Within r2SCAN, La4Pd in I4/m is found to have a ΔH<sub>f</sub> of -0.30 eV per atom.